Simulation summary

In5P2AsSb2 (Cm), (010) surface, thickness t = 8.7 Å by PBEsol -> γ_surf 0.5 J/m²
WMoSi4 (C2/m), (100) surface, thickness t = 15.6 Å by optB88-vdW (remark: doubtful: it includes the strain energy of another functional's geometry) -> γ_surf 2.4 J/m²
HPbOBr (Pnma), (100) surface, 3.6 Å film by LDA -> γ_surf 0.4 J/m²
CuTe2Br (P2_1/c), (010) surface, thickness t = 9.6 Å by PBE -> γ_surf 0.2 J/m²
Nb, (111) surface, thickness t = 6.6 Å by rev-vdW-DF2 (remark: doubtful: it includes the strain energy of another functional's geometry) -> γ_surf 2.7 J/m² [observed: Nb (Im-3m): mean surface energy = 2.21 J/m² (at melting point, in vacuum, zero creep)]
RbNiFeAs2 (I-4m2), (100) surface, 7.6 Å film by LDA (remark: doubtful: it includes the strain energy of another functional's geometry) -> γ_surf 1.0 J/m²
L10 PdPt (P4/mmm), (101) surface, thickness t = 9.1 Å by PBEsol (remark: doubtful: it includes the strain energy of another functional's geometry) -> γ_surf 1.8 J/m²
Ti2CN (P4/mmm), (110) surface, thickness t = 4.3 Å by PBEsol (remark: doubtful: it includes the strain energy of another functional's geometry) -> γ_surf 1.8 J/m²